DFT results

Calculations on Bi5S8 in F-43m with r²SCAN+rVV10 (remark: the magnetic order is undecided) yield a net spin moment of 0.07 μB per atom. With the study of a defect (r²SCAN+rVV10, against HSE06's band edges, with one trapped carrier's self-interaction removed), we obtain for indium-site copper (Cu_In) in Al2InAs3 in Cc a ΔH_f of the defect at E_F = E_VBM + E_g/2 in its most favorable growth limit of 0.99 eV and a defect formation energy at mid-gap on the lowest-energy site under the most favorable growth conditions of 0.99 eV. Calculations on Al72PoO71N24 in Cm with hybrid DFT (HSE06) yield a calculated energy band gap of 3.09 eV. Calculations on the (110) face of BeTe in F-43m with r²SCAN+rVV10 yield a semilocal EA of 3.14 eV and a depth of the valence band maximum below the vacuum level in semilocal DFT of 5.43 eV. With r²SCAN+rVV10, we obtain for a neutral silicon vacancy (V_Si) in InSiTe3 in R-3 a vacancy-induced change in total magnetic moment of 0.00 μB. With hybrid DFT (HSE06), we obtain for SO2 in Aea2 a calculated energy band gap of 4.09 eV. Calculations on CaBa3P2Br2 in Cm with DFT (r2SCAN) yield a bulk modulus B_0 of 28 GPa. With DFT (r2SCAN), we obtain for InFe64Si63 in Pm-3m a theoretical density of 6.94 g/cm3, an energy above the convex hull of competing phases of 25 meV per atom, an E_coh of 4.90 eV/atom and a DOS(E_F) of 0.07 per eV per atom. With r²SCAN+rVV10, we obtain for In2AgAsS2 in I-4m2 a theoretical density of 5.17 g/cm3, an energy above the convex hull of competing phases of 54 meV per atom and an E_coh of 3.41 eV/atom. Calculations on VCdCuO4 in Cmcm with DFT (r2SCAN) yield a formation energy per atom of -1.79 eV/atom. Calculations on Ti8N5 in R-3m with DFT (r2SCAN) yield a weighted surface energy of the Wulff shape of 1.859 J/m2, a surface area fraction of the dominant form on the equilibrium crystal shape of 96 %, a degree of flatness of the equilibrium particle shape of 1.03, an equilibrium crystal shape (ECS) elongation of 1, a sphericity of the Wulff shape of 0.82 and an energy of formation for a particle 5 nanometres in size of -1.406 eV/atom. Calculations on Y6Sb5Se in C2/m with DFT (r2SCAN) yield a bulk modulus B_0 of 66 GPa. Calculations on LiKTe in P4/nmm with DFT (r2SCAN) yield a G-modulus of 13 GPa and a Young's modulus E of 32 GPa. Calculations on Sr3Pd4Sb4 in Immm with r²SCAN+rVV10 yield a theoretical density of 7.05 g/cm3, an energy above the convex hull of competing phases of -1 meV per atom, an E_coh of 4.09 eV/atom and a DOS(E_F) of 0.41 per eV per atom. Calculations on MoDyO4Br in P-1 with hybrid DFT (HSE06) (remark: 4f moments left out) yield a net spin moment of 0.00 μB per atom. With r²SCAN+rVV10, we obtain for the (130) face of ZnHf3N in Cmcm an E_vac − E_F of 3.99 eV. Calculations on CeIrSi in P213 with DFT (r2SCAN) yield a lowest antisite pair formation energy of 2.48 eV. Calculations on Ti4GeN2 in Cmcm with DFT (r2SCAN) yield a G-modulus of 115 GPa and a Young's modulus E of 289 GPa. Calculations on rock-salt CdS in Fm-3m with DFT (r2SCAN) yield a net spin moment of 0.00 μB per atom. With DFT (r2SCAN), we obtain for Mn3MoB4 in Pm a net spin moment of 0.91 μB per atom. Calculations on Sr3Sc4O9 in R3 with DFT (r2SCAN) yield a depth of the in-gap state of the self-trapped hole of 2.29 eV, an E_ST(h⁺) of 0.85 eV and a depth of the small hole polaron state localised on oxygen of 2.29 eV. With DFT (r2SCAN), we obtain for the (11-1) face of MoSc7La8O24 in P-1 a specific surface energy of 1.35 J/m2. Calculations on Nb2Ti2C3 in R-3m with DFT (r2SCAN) yield a bulk modulus B_0 of 242 GPa. With r²SCAN+rVV10, we obtain for Cr2P in P-62m a formation energy per atom of -0.41 eV/atom.